DFT results

formula	space group	system	functional	remark	result
ordered Sc0.75Al0.25N	Pm-3m, no. 221	at 8 GPa	hybrid DFT (HSE06)	-	calculated minimum direct band gap 1.379 eV
Heusler MgSnNi2	-	-	DFT (PBEsol)	-	ΔHf -0.30 eV per atom
KLiBeTe2	P3m1	-	LDA+U	-	V/N 25.1 Å³ per atom
PbSe2	I4/mcm	at 0.5 GPa	SOGGA	without LO-TO splitting	highest phonon wavenumber at q = 0 (without LO–TO splitting) 264 1/cm
Zr2Ti3VO2	Imm2, no. 44	-	DFT (r2SCAN)	-	V/N 14.4 Å³ per atom
ordered InP0.25As0.75	P-4m2, no. 115	-	DFT (PBEsol)	-	ΔHf -0.19 eV per atom
MgC2	P42/mnm, no. 136	+0.8% biaxial strain in the (110) plane	hybrid DFT (HSE06)	-	calculated VBM–CBM gap 3.84 eV
Na2TiTeO6	R3, no. 146	-	M05	-	calculated minimum direct band gap 5.550 eV
KRbS	P63/mmc, no. 194	-	DFT (PBEsol)	-	V/N 30.2 Å³ per atom
TiNb2Mo3	P4/mmm, no. 123	-	HISS	-	calculated VBM–CBM gap 0.00 eV
CoCuPd8	Cmmm, no. 65	-	hybrid DFT (HSE06)	-	calculated VBM–CBM gap 0.00 eV
WRe2S2Se4	Cm, no. 8	-	DFT (PBEsol)	doubtful: it includes the strain energy of another functional's geometry	ΔHf -0.41 eV per atom
RbNaZn2P2	P-3m1, no. 164	-	DFT (PBEsol)	-	θD from the mean sound velocity 326.8 K
HfZr2SiC4	P3m1, no. 156	-	PET-OMAD-S (machine-learned potential)	-	V/N 14.6 Å³ per atom
ordered Si0.75Ge0.25O2	C2, no. 5	-	PET-OMAD-S (machine-learned potential)	-	Voigt–Reuss–Hill shear modulus 33.52 GPa; isotropic Young's modulus in the Voigt–Reuss–Hill (VRH) scheme 56.12 GPa; highest Gamma-point phonon wavenumber of the calculated cell 1145 1/cm; mixing enthalpy with respect to P41212 SiO2 and P41212 GeO2 6.710 meV/atom; ν_VRH -0.163; longitudinal sound velocity vl (polycrystalline) 4.682 km s⁻¹
MoRu	Pmmn, no. 59	-	SG4	-	DOS within ~0.4 eV of EF 0.993 states/eV per atom; orientationally averaged unscreened plasma frequency 6.676 eV; (ρλ)_avg over directions 6.016 10⁻¹⁶ Ω m²
Sr2Pd3In	R-3m, no. 166	-	MACE-MPA-0 (machine-learned potential)	-	Voigt–Reuss–Hill shear modulus 24.33 GPa; isotropic Young's modulus in the Voigt–Reuss–Hill (VRH) scheme 64.04 GPa; C11 91.19 GPa; C12 28.90 GPa; C13 43.47 GPa; C33 117.1 GPa
HfRu3B	Pm-3m	-	hybrid DFT (HSE06)	-	V/N 13.5 Å³ per atom
NbCo2Cu	Fm-3m, no. 225	-0.75% biaxial strain in the (001) plane	hybrid DFT (HSE06)	-	DOS within ~0.2 eV of EF 0.169 states/eV per atom; avg. Fermi velocity vF 3.829 10⁵ m/s; ΔE vs. the undeformed cell 1.004 meV/atom; mean biaxial stress (tension positive) -1.588 GPa
Rb2TlAsO4	Imm2	-	DFT (r2SCAN)	-	V/N 20.3 Å³ per atom
RbSr2O6At	R-3, no. 148	-	hybrid DFT (HSE06)	-	V/N 17.7 Å³ per atom
Be2PbZnTe4	P3m1, no. 156	-	hybrid DFT (HSE06)	-	crystallographic density Dx 5.756 g cm⁻³; average distance from each atom to its closest neighbor 2.603 Å; unit-cell edge length a 4.164 Å; length of lattice vector c 15.39 Å; Pb-site bond length averaged over the 4 nearest neighbours 3.119 Å
Ba2AuAs	Fm-3m	-	AFQMC	-	atomisation energy per atom 3.614 eV per atom
Au3Al	P4/mmm	-	PET-MAD-S 1.6 (machine-learned potential)	-	lowest optical phonon frequency at Γ (imaginary shown as negative) 12.78 1/cm